Co₅Pt₂ (C2/m) / HSEsol / net moment: 1.53 μB per atom
Be2ZnSe3 (Cc) / DFT-PBEsol / theoretical widest gap near the Fermi level: 2.510 eV / theoretical gap between filled and empty levels: 2.510 eV
CoPtNi₅(11-20) (R3m), 6.4 Å slab / DFT (LDA) / density of states within about 0.2 eV of the Fermi level: 1.685 states/eV per atom / spin polarisation near the Fermi level: -69.18 % / largest spin moment on one atom: 1.861 μB
Nb₅Al (Cmmm) / DFT-PBEsol / elastic Debye temperature: 332.6 K
V₄NiGa(010) (Cmmm), 18.6 Å slab / DFT (LDA) (remark: doubtful: it includes the strain energy of another functional's geometry) / surface energy: 3.72 J/m²
V₄Mo₅(110) (C2/m), 11.2 Å slab / DFT-PBEsol / surface energy: 3.35 J/m²
Fe₂Co₃Ge(10-10) (P-3m1), 10.3 Å slab / DFT (r2SCAN) / work function: 4.37 eV
SrAg2Al2 (P4/nmm) / hybrid DFT (HSE06) / volume: 22.3 Å³ per atom
AgCu₈In₃ (Cm), V(Cu)[0] defect (site 2 of 4), cell size N_atoms = 36 / DFT (r2SCAN) / mean outward shift of the defect site's first shell of neighbours: -0.021 Å / largest shift of a host atom: 0.050 Å
TaIr₂Cu (I4/mmm), V(Cu)[0] defect, 32-atom simulation cell, with respect to the elemental phases / DFT (r2SCAN) / defect formation energy: 1.57 eV
Ga4AlAs5 (Imm2), (100) surface, 6.0 Å film / MACE-MPA-0 (machine-learned potential) / surface energy: 0.60 J/m²
PbAlO3 (Pm-3m) / DFT-PBEsol / bulk modulus: 156 GPa
SrAl₂H₂(11-20) (P-3m1), 6.8 Å slab / vdW-DF-C09 (remark: doubtful: it includes the strain energy of another functional's geometry) / surface energy: 1.32 J/m²
Y₂AuZn₃Ga₄ (C222), Ge(Ga) defect (site 1 of 3), substitution level 1/12 / hybrid DFT (HSE06) / substitution energy: 0.36 eV
Rh₃CuAl₂ (P4/mmm) / DFT (r2SCAN) / lattice constant a: 2.968 Å / lattice constant c: 8.889 Å / density: 9.040 g/cm³ / mean distance to the nearest neighbour: 2.546 Å / mean distance from Cu to its 14 nearest neighbours: 2.742 Å
KLiZnTe2 (I-4m2) / DD-RSH-CAM / theoretical widest gap near the Fermi level: 2.853 eV / theoretical gap between filled and empty levels: 2.853 eV